{"formula": "TiTeS2", "sg": "Pmn21", "xc": "rVV10", "near-Fermi-level density of states (DOS, window half-width ≈ 0.4 eV) [states/eV per atom]": 0.247, "maximum phonon frequency at Γ (simulation cell) [cm⁻¹]": 341.8, "ΔH_mix relative to TiS3 (P21/m) and TiTe3 (P21/m) [meV/atom]": -14.30}
{"formula": "Ruddlesden–Popper Sr3Ti2O7", "sg": "I4/mmm", "case": "-0.8% biaxial strain in the (001) plane", "xc": "r²SCAN+D3(BJ)-ATM", "remark": "without LO-TO splitting", "highest Γ-point phonon frequency [cm⁻¹]": 688}
{"formula": "ScTiCu2", "sg": "Pmma", "xc": "hybrid DFT (HSE06)", "near-Fermi-level density of states (DOS, window half-width ≈ 0.2 eV) [states/eV per atom]": 0.497, "DOS spin polarization near E_F [%]": -10.06, "maximum atom-resolved spin moment [μB]": 0.702}
{"formula": "Mn2RhTi3", "sg": "P4/mmm", "xc": "DFT (r2SCAN)", "remark": "doubtful", "average volume per atom [Å^3/atom]": 14}
{"formula": "CaZnSn", "sg": "P63mc", "case": "at 1.5 GPa", "xc": "PET-MAD-S 1.6 (machine-learned potential)", "lowest zone-centre optic mode frequency (negative when imaginary) [cm⁻¹]": 92.10}
{"formula": "Al2BiSbTe4", "sg": "P2/m", "xc": "HSEsol", "average volume per atom [Å^3/atom]": 27}
{"formula": "InNi3", "sg": "P6_3/mmc", "case": "+1.5% biaxial strain in the (11-20) plane", "xc": "PET-OMat-S (machine-learned potential)", "average volume per atom [Å^3/atom]": 13}
{"formula": "Ca4B2O6BrCl", "sg": "P3m1", "xc": "DFT (r2SCAN)", "remark": "without LO-TO splitting", "highest Γ-point phonon frequency [cm⁻¹]": 1283}